RPBE gives diffusion of the Ir vacancy along the Σ5 (310)[001] symmetric tilt grain boundary in CsCl-type IrAl (remark: not checked against measurements) a ΔE_seg (reference: same defect in bulk IrAl, negative = segregation favored) of 0.52 eV.